1. C12H2AgBr2N4 (P-1): r2SCAN+rVV10 elastic stiffness constant C24 -13.6 GPa, elastic stiffness constant C25 -3.6 GPa, elastic stiffness constant C26 9.4 GPa, elastic stiffness constant C34 -15.8 GPa, elastic stiffness constant C35 -0.8 GPa, elastic stiffness constant C36 1.0 GPa
2. InGeTaS5 (P-1): DFT-r2SCAN elastic stiffness constant C44 17.3 GPa, elastic stiffness constant C55 16.6 GPa, elastic stiffness constant C66 11.0 GPa, elastic stiffness constant C14 -2.9 GPa, elastic stiffness constant C15 -5.2 GPa, elastic stiffness constant C16 1.2 GPa
3. Ag4InF8 (R-3m): DFT-r2SCAN (remark: elastically unstable) elastic stiffness constant C11 20.4 GPa, elastic stiffness constant C12 28.9 GPa, elastic stiffness constant C13 22.6 GPa, elastic stiffness constant C33 53.8 GPa, elastic stiffness constant C44 1.6 GPa, elastic stiffness constant C14 9.3 GPa
4. AmI2 (P21/c): r2SCAN+rVV10 elastic stiffness constant C11 22.8 GPa, elastic stiffness constant C12 18.6 GPa, elastic stiffness constant C13 13.3 GPa, elastic stiffness constant C22 50.8 GPa, elastic stiffness constant C23 13.1 GPa, elastic stiffness constant C33 34.4 GPa
5. Sc5NCl8 (C2/m): DFT-r2SCAN elastic stiffness constant C11 46.0 GPa, elastic stiffness constant C12 15.3 GPa, elastic stiffness constant C13 25.5 GPa, elastic stiffness constant C22 105 GPa, elastic stiffness constant C23 24.0 GPa, elastic stiffness constant C33 78.3 GPa
6. Y4O4Se3 (Amm2): DFT-r2SCAN elastic stiffness constant C44 49.1 GPa, elastic stiffness constant C55 7.6 GPa, elastic stiffness constant C66 61.4 GPa
7. HgP2 (R3m): r2SCAN+rVV10 elastic stiffness constant C11 122 GPa, elastic stiffness constant C12 23.5 GPa, elastic stiffness constant C13 9.9 GPa, elastic stiffness constant C33 35.1 GPa, elastic stiffness constant C44 3.9 GPa, elastic stiffness constant C14 0.4 GPa
8. Tb2Mn3Si5 (P4/mnc): DFT-r2SCAN elastic stiffness constant C11 235 GPa, elastic stiffness constant C12 35.5 GPa, elastic stiffness constant C13 48.5 GPa, elastic stiffness constant C33 219 GPa, elastic stiffness constant C44 86.9 GPa, elastic stiffness constant C66 94.8 GPa